At the r2SCAN level, CuLiCO3 (#73) shows a magnetic moment of 0.0 μB per atom. According to r2SCAN, SnZr3O8 (#2) (remark: without LO-TO splitting) has a highest zone-center phonon of 772 cm⁻¹.